formula  symmetry  method  E_form [eV/atom]
Zr6FeZn  I4/mmm  r²SCAN  -0.05
GeK2Li2O4  P-1, No. 2  r²SCAN  -2.00
MoPt3Si4  Pnma  r²SCAN  -0.66
In4LaMgPd2  Amm2, No. 38  r²SCAN  -0.61
ScZr5  Cmmm, No. 65  r²SCAN  0.07
AsHf2  Pnma, No. 62  r²SCAN  -0.87
HfTa2  P6_3/mmc, No. 194  r²SCAN  0.06
Al2Cl8Pb  C2/c, No. 15  r2SCAN+rVV10  -1.73
NbV14W  Cmmm  r²SCAN  0.00
Mg4Sr  I4/m, No. 87  r²SCAN  0.01
CuMg2Pt3  Cmmm, No. 65  r²SCAN  -0.69
FeIn2O7Sb  Imma, No. 74  r2SCAN+U  -1.74
Al2PdRh2ZnZr3  Amm2, No. 38  r²SCAN  -0.82
vanadium disulfate  C2/m, No. 12  r2SCAN+U+rVV10  -1.60
hexagonal barium titanium trisulfide  P6_3/mmc, No. 194  r²SCAN  -1.94
AuPuRbSe3  Cmcm, No. 63  r2SCAN+rVV10  -1.27
americium  Fm-3m, No. 225  r²SCAN  -0.01
Ba2Br8CsY  P2/m, No. 10  r2SCAN+rVV10  -2.27
BrGdHI  P6_3mc, No. 186  r2SCAN+rVV10  -1.56
Bi2TaTi4  I4/mcm, No. 140  r²SCAN  -0.08
Bi2Se4Sn  R-3m, No. 166  r2SCAN+rVV10  -0.44
TiFe4Al  F-43m  r²SCAN  -0.20
K2PbMgO4  P2/m  r²SCAN  -1.76
CaRhSr3  Ima2, No. 46  r²SCAN  -0.18
KSnCl3  R3c  r2SCAN+rVV10  -1.64
Cs3NbPoS3  R3m, No. 160  r2SCAN+rVV10  -1.29
Br2FTlV  P4/mmm, No. 123  r2SCAN+U+rVV10  -1.57
Cu2MgTi  P4/mmm, No. 123  r²SCAN  -0.08
La8Sb5Te  I-4, No. 82  r2SCAN+rVV10  -1.38
Ca2TiPt3Ge4  P-4m2  r²SCAN  -0.82
Ir4La9Ru2  P-3c1, No. 165  r²SCAN  -0.56
Ba3Pd2  R-3, No. 148  r²SCAN  -0.50